tetragonal rutile tin dioxide, interstitial Fe atom, charge +3, 5 unpaired electrons, no free-carrier scattering, 1e20 defects/cm³ by r2SCAN + T-matrix and Boltzmann transport (remark: this method missed its lab check on dopants that give free carriers; the defect's scattering is probably a little low; leaves out scattering by the defect's spin or reorientation) → mean defect scattering rate of 1.5 THz phonons 6.1 ns⁻¹, mean defect scattering rate of 2 THz phonons 28 ns⁻¹, mean defect scattering rate of 3 THz phonons 120 ns⁻¹, mean defect scattering rate of 4 THz phonons 130 ns⁻¹, mean defect scattering rate of 6 THz phonons 160 ns⁻¹, mean defect scattering rate of 8 THz phonons 160 ns⁻¹
lone tantalum (Ta) atom on free-standing monolayer h-BN with a six-atom vacancy (one ring) singly H-terminated at each of 6 rim atoms by HSE06+rVV10 on r2SCAN+rVV10 geometries (remark: not checked against measurements; a trap on the path costs more to leave; leaving the opening costs more) → energy barrier for passing through the monolayer from the landing site 0.08 eV
MoO2Cl2* + B* → MoO2Cl* + BCl* step on the (111) surface of Mo by RPBE//rev-vdW-DF2 (remark: the barrier may be too low, as DFT didn't follow the whole path) → activation barrier from reactants adsorbed at infinite separation 0.81 eV
vitreous MgAl2O4, reaction Mg-O + H2O → Mg-OH + H-O of one molecule with one Mg-O bond, at one 2.08 Å bond picked as typical, with the attacked Mg bonded to 5 O, and the leaving O to 1 Al and 3 Mg at angles of 89°, 109° and 128° to the bond by r2SCAN on r2SCAN+rVV10 geometries (remark: the same calculation in r2SCAN+rVV10 missed its lab check on reaction energies; a learned potential made the glass; other bonds change too; the search is unsure in glasses with a metal) → ΔE_rxn (vs. free molecule + empty glass, negative = favourable) 0.93 eV
bare RuAl(110), surface Ru atom (bonded to H, 6 Al and 4 Ru, and to C and Pt of the adsorbate; 0.2 Å above the adsorbate-free surface's top heavy atom) beside reacted Pt(MeCp)Me3 (split into C8H12Pt (on Al and Ru), CH3 (on Al and Ru) and H (on Ru)), coverage 1.00 per nm² by r2SCAN ΔSCF on r2SCAN+rVV10 geometries (remark: its lab check passed, but had no case like this; its calibration, in a metal, may not carry over; other products may be lower) → Ru 3d5/2 XPS peak position on a Fermi-referenced binding-energy scale calibrated with one measured line 279.27 eV
(101) surface of α-cristobalite SiO2 with a single-silanol density of 4.9 nm⁻², surface O atom (bonded to Si, and to Hf of the adsorbate; 0.3 Å below the adsorbate-free surface's top heavy atom) beside the adsorbed product of the step O-Hf(NEtMe)3* → O-Hf(NEtMe)(NMeCHMe)* + HNEtMe (earlier: Hf(NEtMe)4 binds at O-H and loses NEtMe as HNEtMe), coverage 0.61 per nm² by r2SCAN on r2SCAN+rVV10 geometries (remark: the product may have lower forms) → Bader charge on O in the ground state -1.50 e, Bader charge on core-ionised O, counting the hole's positive charge -0.84 e
surface decomposition of CH4* to CH3* + H* on the Si termination of Mo3Si(110) by RPBE//rev-vdW-DF2 (remark: not checked against measurements) → ΔrE for separately adsorbed species 0.45 eV
otherwise clean Si(001)-2×1, with its top three layers of Ge, reaction Cl* + H* → HCl(g) (recombinative desorption) at the two atoms of one dimer (Ge-Cl and Ge-H), 2.36 nm² cell by r2SCAN+rVV10 → d(Cl–H) at the TS (bond formed) 1.41 Å, transition-state interatomic distance of the Ge–H bond broken in the reaction 2.13 Å, transition-state interatomic distance of the Ge–Cl bond broken in the reaction 2.67 Å, lower bound on the imaginary frequency of the transition state 133 1/cm
amorphous InGaZnO4, O atom (bonded to 1 In, 1 Ga and 1 Zn; to 1 In, 2 Ga and 1 Zn without the defect; 3.63 Å from the defect) at interstitial H (charge +1; as a hydroxyl; nearest metals Zn at 2.5 Å, Ga at 2.5 Å, In at 2.6 Å, Zn at 2.6 Å and In at 2.9 Å) by HSE06 on r2SCAN geometries (remark: such values missed their lab check; a learned potential made the glass; includes a lasting rearrangement of the glass) → NQCC C_Q for ¹⁷O -3.27 MHz
lone F atom on a substrate-free monolayer of hexagonal BN with one vacant B site by rev-vdW-DF2 on r2SCAN+rVV10 geometries (remark: r2SCAN+rVV10 missed the one such barrier measured; only between two bound sites, not for getting free; leaving the opening costs more; partly strain, at r2SCAN+rVV10's lattice constant) → energy barrier for passing through the sheet from the landing site 0.96 eV
c-silicon, interstitial O atom adjacent to an interstitial Li atom, charge +1, Cs symmetry, local vibrational mode: the 3rd highest of 4, mainly a stretch of O-Li by r2SCAN → angle between ⟨100⟩ and the displacement of the defect Li atom 26 degrees
B-niobium pentoxide (C2/c, monoclinic), interstitial B atom, with the pure elements as reservoirs by HSE06 (remark: a lower state may be missing; not checked against measurements) → defect formation energy with EF halfway between the VBM and CBM -4.62 eV, most stable charge state with the Fermi level at midgap 3 e, defect formation energy of the +3 charge state for EF at the valence band edge -10.88 eV, defect formation energy of the +2 charge state for EF at the valence band edge -7.45 eV, defect formation energy of the +1 charge state for EF at the valence band edge -3.65 eV